{"compound": "Bi2MgRhO6", "space_group": "P2_1/c", "method": "r²SCAN", "field gradient Vzz (Bi) [×10²¹ V/m²]": 8.44, "field gradient's asymmetry (Bi)": 0.92, "quadrupole coupling size (Bi) [MHz]": 86.2, "highest NQR line (Bi) [MHz]": 13.3, "field gradient Vzz (Mg) [×10²¹ V/m²]": 0.66, "field gradient's asymmetry (Mg)": 0.90}
{"compound": "Au6Zn2Ga", "space_group": "C2/m", "method": "r²SCAN", "field gradient Vzz (Zn) [×10²¹ V/m²]": 2.04, "field gradient's asymmetry (Zn)": 0.34, "quadrupole coupling size (Zn) [MHz]": 6.01, "highest NQR line (Zn) [MHz]": 1.76, "field gradient Vzz (Ga) [×10²¹ V/m²]": 7.89, "field gradient's asymmetry (Ga)": 0.34}